formula & space group & case & functional & remark & m$_{e}$* [m0] \\
\hline
Ca2AlTaO6 & P4/mmm & - & PBEsol & - & 0.40 \\
Sr2HfSnO6 & P4/m & - & PW91 & - & 0.44 \\
delafossite ScCuO$_{2}$ & R-3m & [11-20]–[1-100] shear strain: +1.5% & PBEsol & doubtful & 0.65 \\
orthorhombic BiTaO$_{4}$ & Cmmm & - & TPSS & - & 0.64 \\